Calculated properties

At the PBEsol level, YPtGe [P63mc] shows a density of electronic states g(E) within roughly 0.2 eV on either side of the Fermi level of 0.515 states/eV per atom.
According to r²SCAN, AsCdGaSe [No. 160] has a CBM effective mass of 0.05 m_0.
At the HSE06 level, Mo2ZnC [P-6m2] shows an incompressibility of 217 GPa.
According to r2SCAN+D4, AgAlSiS4 [I-4] has a theoretical lowest direct bandgap of 3.494 eV.
At the HSE06 level, Sr2Ca2Mg2SbAsP2 [Cm] shows an average distance between P and its 6 nearest neighbours of 2.899 Å and an average distance between Sb and its 6 nearest neighbours of 3.097 Å.
At the r²SCAN level, F3K2Na [No. 139] shows an E_form of -2.88 eV atom⁻¹.
At the PBEsol level, Al2SnTe [I-42d] (remark: doubtful) shows a CBM effective mass of 0.17 m_0.
According to HSE06, YCsO2 [P63/mmc] has a theoretical lowest direct bandgap of 2.749 eV.